First-principles data

formula  symmetry  theory  remark  result
Pt2AgCu3  P4/mmm  EAM (force field)  doubtful: it relaxed to a cell whose proportions differ from the given one's by over 8%  C44 72.32 GPa; ν_H 0.350; longitudinal sound velocity v_l (polycrystalline) 3.887 km/s; v_t (polycrystal) 1.865 km/s; Debye temperature from elastic constants 262.6 K
LiAsN2  I-42d  PET-MAD-S 1.6 (machine-learned potential)  -  C44 112.1 GPa; ν_H 0.249; longitudinal sound velocity v_l (polycrystalline) 6.830 km/s; v_t (polycrystal) 3.949 km/s; Debye temperature from elastic constants 589.5 K
In3GaSe3S  R3m, rhombohedral  rVV10  -  C44 9.41 GPa; ν_H 0.286
Pb2MgSnTe4  P4mm  PBEsol  -  C44 14.82 GPa; ν_H 0.256; longitudinal sound velocity v_l (polycrystalline) 3.379 km/s; v_t (polycrystal) 1.937 km/s; Debye temperature from elastic constants 203.5 K
In3PAsSb  P3m1, trigonal  PET-MAD-S 1.6 (machine-learned potential)  -  C44 21.57 GPa; ν_H 0.303; empirical Vickers hardness estimate 3.659 GPa; longitudinal sound velocity v_l (polycrystalline) 3.993 km/s; v_t (polycrystal) 2.124 km/s; Debye temperature from elastic constants 228.7 K
NbMo3  Fm-3m, cubic  rev-vdW-DF2  -  C44 87.33 GPa; ν_H 0.309; longitudinal sound velocity v_l (polycrystalline) 6.316 km/s; v_t (polycrystal) 3.320 km/s; Debye temperature from elastic constants 437.9 K
TiAgZnIn  P4mm  PET-OMAD-S (machine-learned potential)  -  C44 52.98 GPa; ν_H 0.328; longitudinal sound velocity v_l (polycrystalline) 4.317 km/s; v_t (polycrystal) 2.183 km/s; Debye temperature from elastic constants 284.1 K
MgTlSbCl6  P312, trigonal  PET-OMat-S (machine-learned potential)  -  C44 5.91 GPa; ν_H 0.334; longitudinal sound velocity v_l (polycrystalline) 2.726 km/s; v_t (polycrystal) 1.362 km/s; Debye temperature from elastic constants 143.5 K
HfNiZn2  F-43m, cubic  HSE06  -  C44 70.55 GPa; ν_H 0.349; longitudinal sound velocity v_l (polycrystalline) 4.288 km/s; v_t (polycrystal) 2.066 km/s; Debye temperature from elastic constants 282.1 K
In3AlP2Sb2  P3m1, trigonal  PBEsol  -  C44 20.74 GPa; ν_H 0.298; empirical Vickers hardness estimate 3.860 GPa; longitudinal sound velocity v_l (polycrystalline) 4.243 km/s; v_t (polycrystal) 2.275 km/s; Debye temperature from elastic constants 247.8 K
HfVSe2Te2  P-6m2, hexagonal  rVV10  -  C44 6.27 GPa; maximum local spin moment 1.230 μB
SnPbSi6  P-42m, tetragonal  PBEsol  -  C44 51.31 GPa; ν_H 0.257; longitudinal sound velocity v_l (polycrystalline) 5.418 km/s; v_t (polycrystal) 3.100 km/s; Debye temperature from elastic constants 357.2 K